With r2SCAN+rVV10, we obtain for ZnIn2P4S12 in P2, no. 3 a cell volume per atom of 21.8 Å³/atom.

With DFT (r2SCAN), we obtain for Zr4Si5Se3 in P4mm a surface energy weighted by Wulff facet area fractions of 0.67 J m-2, a relative area of the most exposed facet family in the Wulff construction of 62 %, a flatness of the crystal's equilibrium form of 3.45, a particle elongation (Gibbs–Wulff construction) of 1, a sphericity of the Wulff shape of 0.72 and a formation energy of a 5 nm nanoparticle of -0.832 eV/atom.

Calculations on TiSi4O10 in I-4, no. 82 with hybrid DFT (HSE06) yield a magnetic moment per atom of 0.00 Bohr magnetons per atom.

Calculations on the (111) VLi6O5Cl surface in F-43m, no. 216 with DFT (r2SCAN) (remark: may be polar) yield a surface energy γ of 0.81 J m-2.

With rev-vdW-DF2, we obtain for BaMgPbAs2 in R-3m a calculated monolayer E_g,dir − E_g of 0.00 eV, a depth of the highest occupied state below the vacuum level in an isolated layer of 3.95 eV, a vacuum level offset ΔE_vac between the two sides of an isolated layer of 0.00 eV, a calculated band gap increase from bulk to freestanding monolayer of 0.48 eV and an areal magnetization of an isolated monolayer of 0 μB per nm².

Calculations on SnOs2Zr3LaBaS in P4/nmm, no. 129 with DFT (r2SCAN) yield a ρ_calc of 7.92 g/cc, a formation energy ΔE_cp relative to the most competing phases of 18 meV atom⁻¹, an energy of cohesion of 6.08 eV/atom and a D(E_F) of 0.29 per eV per atom.

Calculations on the (111) surface of La3YO6 in Ia-3 with DFT (r2SCAN) yield a surface energy γ of 0.78 J m-2.

Calculations on Ni2MgEr2 in R-3, no. 148 with DFT (r2SCAN) yield a shear modulus of 25.8 GPa and a Young's modulus of elasticity of 69.2 GPa.